Simulation summary

crystal & space group & case & theory & remark & E_f [eV] \\
\hline
wurtzite SnC & P63mc & neutral Sn-on-C antisite, 36-atom cell, C-rich & optB88-vdW & doubtful: it includes the strain energy of another functional's geometry & 1.34 \\